Calculated properties

Task: estimate the GGA-PBEsol result for an ordered alloy with Ti on 1 of 16 Si sites in Si (Fd-3m) (neutral Si15Ti cell of symmetry F-43m, in tension along [111], other stresses relaxed).
Answer: true tensile stress (at 15% tensile strain) 15.6 GPa, true tensile stress (at 17.5% tensile strain) 16.6 GPa, true tensile stress (at 18.6% tensile strain) 16.6 GPa, true tensile stress (at 20% tensile strain) 16.5 GPa, true tensile stress (at 22.5% tensile strain) 16.4 GPa and true tensile stress (at 25% tensile strain) 14.5 GPa

Task: estimate the r²SCAN result for C (carbon) (No. 227) (uniaxial strain ε_zz, z ⊥ (100), ε_xx = ε_yy = ε_xy = 0).
Answer: true tensile stress (at 1.2% tensile strain) 13.1 GPa, true tensile stress (at 3% tensile strain) 32.1 GPa, true tensile stress (at 6% tensile strain) 61.7 GPa, true tensile stress (at 9% tensile strain) 88.8 GPa, true tensile stress (at 12% tensile strain) 113.5 GPa and true tensile stress (at 15% tensile strain) 135.9 GPa

Task: estimate the r²SCAN result for an ordered alloy with yttrium at a site fraction x = 1/2 on the aluminum sublattice of AlN (aluminum nitride) (No. 186) (wurtzite, charge-neutral AlYN2 supercell, space group P3m1, Y occupying entire (0001) planes, uniaxial tension along [0001], other stress components relaxed).
Answer: true tensile stress (at 15% tensile strain) 25.1 GPa, true tensile stress (at 17.5% tensile strain) 26.3 GPa, true tensile stress (at 20% tensile strain) 26.0 GPa and true tensile stress (at 22.5% tensile strain) 23.9 GPa

Task: estimate the GGA-PBEsol result for LiNbO3 (lithium niobate) (No. 161) (structure type LiNbO3, tensile axis ∥ [0001], other σ_ij = 0).
Answer: true tensile stress (at 1% tensile strain) 1.98 GPa, true tensile stress (at 2.5% tensile strain) 4.87 GPa, true tensile stress (at 5% tensile strain) 9.50 GPa, true tensile stress (at 7.5% tensile strain) 13.8 GPa and true tensile stress (at 10% tensile strain) 17.6 GPa

Task: estimate the GGA-PBEsol result for Ta (tantalum) (No. 229) (uniaxial strain ε_zz, z ⊥ (100), ε_xx = ε_yy = ε_xy = 0) (remark: past the first instability in r2SCAN).
Answer: true tensile stress (at 39% tensile strain) 34.4 GPa, true tensile stress (at 42% tensile strain) 34.9 GPa, true tensile stress (at 45% tensile strain) 35.4 GPa, true tensile stress (at 48% tensile strain) 35.7 GPa, true tensile stress (at 51% tensile strain) 35.7 GPa and true tensile stress (at 54% tensile strain) 35.7 GPa

Q: What does RPBE give for TaN (tantalum nitride) (No. 187) (WC-type crystal, 1D strain normal to (10-10), transverse cell dimensions held constant)?
A: The true tensile stress (at 1.2% tensile strain) is 7.00 GPa, the true tensile stress (at 3% tensile strain) is 16.7 GPa, the true tensile stress (at 6% tensile strain) is 30.8 GPa, the true tensile stress (at 9% tensile strain) is 41.8 GPa, the true tensile stress (at 12% tensile strain) is 49.8 GPa and the true tensile stress (at 15% tensile strain) is 54.9 GPa.

Task: estimate the RPBE result for TiN (titanium nitride) (No. 225) (tensile loading in the [111] direction, uniaxial stress state) (remark: past the first instability in r2SCAN).
Answer: true tensile stress (at 32.5% tensile strain) 90.5 GPa, true tensile stress (at 35% tensile strain) 93.1 GPa, true tensile stress (at 37.5% tensile strain) 95.0 GPa, true tensile stress (at 40% tensile strain) 96.3 GPa, true tensile stress (at 42.5% tensile strain) 96.6 GPa and true tensile stress (at 45% tensile strain) 95.8 GPa

Q: What does r²SCAN give for CoSi2 (cobalt disilicide) (No. 225) (fluorite structure, uniaxial tension along [111], all other stress components relaxed) (remark: the structure may change to another form before the highest stress)?
A: The true tensile stress (at 22.5% tensile strain) is 32.4 GPa.

Q: What does GGA-PBEsol give for Al (aluminum) (No. 225) (uniaxial strain ε_zz, z ⊥ (110), ε_xx = ε_yy = ε_xy = 0) (remark: past the first instability in r2SCAN)?
A: The true tensile stress (at 54% tensile strain) is 11.8 GPa, the true tensile stress (at 57% tensile strain) is 11.8 GPa, the true tensile stress (at 60% tensile strain) is 11.8 GPa, the true tensile stress (at 63% tensile strain) is 11.7 GPa, the true tensile stress (at 66% tensile strain) is 11.6 GPa and the true tensile stress (at 69% tensile strain) is 11.5 GPa.

Q: What does r²SCAN give for Cu (copper) (No. 225) (uniaxial tension along [111] superimposed on a constant hydrostatic tensile stress of 2 GPa, other stress components relaxed, stress and strain relative to the hydrostatic state)?
A: The true tensile stress (at 1% tensile strain) is 2.11 GPa, the true tensile stress (at 2.5% tensile strain) is 5.13 GPa, the true tensile stress (at 5% tensile strain) is 9.70 GPa, the true tensile stress (at 7.5% tensile strain) is 13.5 GPa and the true tensile stress (at 10% tensile strain) is 16.5 GPa.

Q: What does RPBE give for Ge (Fd-3m) (in tension along [100], other stresses relaxed)?
A: The true tensile stress (at 1% tensile strain) is 0.85 GPa, the true tensile stress (at 2.5% tensile strain) is 2.06 GPa, the true tensile stress (at 5% tensile strain) is 4.07 GPa, the true tensile stress (at 7.5% tensile strain) is 6.03 GPa, the true tensile stress (at 10% tensile strain) is 7.77 GPa and the true tensile stress (at 12.5% tensile strain) is 9.25 GPa.

Q: What does RPBE give for MgO (magnesium oxide) (No. 225) (tensile loading in the [111] direction, uniaxial stress state)?
A: The true tensile stress (at 15% tensile strain) is 40.6 GPa.

Task: estimate the r²SCAN result for WSi2 (tungsten disilicide) (No. 139) (C11b phase, tensile loading in the [001] direction at a fixed hydrostatic pressure of −2 GPa, remaining stresses relaxed, stress and strain measured from the hydrostatically loaded crystal) (remark: past the first instability in r2SCAN).
Answer: true tensile stress (at 10% tensile strain) 33.0 GPa, true tensile stress (at 12.5% tensile strain) 35.9 GPa, true tensile stress (at 15% tensile strain) 37.1 GPa, true tensile stress (at 16.2% tensile strain) 37.4 GPa, true tensile stress (at 17.5% tensile strain) 37.1 GPa and true tensile stress (at 20% tensile strain) 36.1 GPa

Q: What does GGA-PBEsol give for NbAl3 (niobium trialuminide) (No. 139) (D022 structure, in tension along [110], other stresses relaxed)?
A: The true tensile stress (at 1% tensile strain) is 2.99 GPa, the true tensile stress (at 2.5% tensile strain) is 7.00 GPa, the true tensile stress (at 5% tensile strain) is 12.6 GPa, the true tensile stress (at 7.5% tensile strain) is 16.9 GPa, the true tensile stress (at 10% tensile strain) is 20.3 GPa and the true tensile stress (at 12.5% tensile strain) is 22.7 GPa.

Task: estimate the GGA-PBEsol result for W (tungsten) (No. 229) (tensile loading in the [110] direction, uniaxial stress state) (remark: past the first instability in r2SCAN).
Answer: true tensile stress (at 22.5% tensile strain) 51.7 GPa, true tensile stress (at 25% tensile strain) 52.7 GPa, true tensile stress (at 27.5% tensile strain) 53.2 GPa, true tensile stress (at 30% tensile strain) 53.3 GPa, true tensile stress (at 32.5% tensile strain) 52.8 GPa and true tensile stress (at 35% tensile strain) 51.8 GPa

Task: estimate the GGA-PBEsol result for Ir (iridium) (No. 225) (uniaxial tension along [111] superimposed on a constant hydrostatic tensile stress of 2 GPa, other stress components relaxed, stress and strain relative to the hydrostatic state) (remark: past the first instability in r2SCAN).
Answer: true tensile stress (at 22.5% tensile strain) 48.3 GPa